Calculated properties

transition-state theory on rev-vdW-DF2//r²SCAN+rVV10 predicts that the reaction O-H* + Hf(OiPr)4 → O-Hf(OiPr)3* + iPrOH (Hf(OiPr)4 = tetraisopropoxohafnium) on amorphous SiO2 with 4.1 OH per nm² (1.45 nm² cell, gas at 10 Pa) (remark: this method missed its lab check on sticking probabilities; a lower path may exist; one patch of a glass that a learned potential made; the slab has a lower form) has an Arrhenius E_a of the reaction from the adsorbed state at 250 °C of 0.28 eV, a log10 of the surface reaction rate constant relative to the adsorbed state, k in s⁻¹, T = 250 °C of 9.5, a log10 k_r (reverse reaction, k_r in s⁻¹) at 250 °C of 5.8 and a log10 of the reactive sticking coefficient at 250 °C of 0.0.